Crystal	Space group	System	Theory	Shortest Mg–P separation, defect charge 0 [Å]	Magnesium displacement from the lattice site in the 0 charge state [Å]
InAlP<sub>2</sub>	P-4m2	Mg substituting for Al	DD-RSH-CAM	2.49	0.02